Simulation summary

Q: What does transition-state theory on rev-vdW-DF2//r2SCAN+rVV10 give for the etch step (*O)2SiF2 + CF4(g) → (*O)SiF3 + *OCF3 (CF4 breaking the Si-O back bond; once the site has reacted with 1 HF) on amorphous SiO2 with 4.1 F per nm² (at the Si that starts bonded to F at 1.56, F at 1.57, O at 1.60 and O at 1.60 Å, whose 1.60 Å bond breaks, 1.45 nm² cell) (remark: r2SCAN+rVV10 missed its lab check on barriers; one patch of a glass that a learned potential made; one site of one small amorphous model; the surface is metastable, as it has a lower form)?
A: The log10 of the elementary-step rate per free surface site in s⁻¹ from the gas at p = 1 Torr and T = 25 °C is -46.6, the log10 of the elementary-step rate per free surface site in s⁻¹ from the gas at p = 1 Torr and T = 250 °C is -25.8, the log10 of the elementary-step rate per free surface site in s⁻¹ from the gas at p = 1 Torr and T = 600 °C is -14.6, the log10 of the rate constant in s⁻¹ for reaction from the adsorbed state at 25 °C is -39.2 and the log10 of the rate constant in s⁻¹ for reaction from the adsorbed state at 250 °C is -17.3.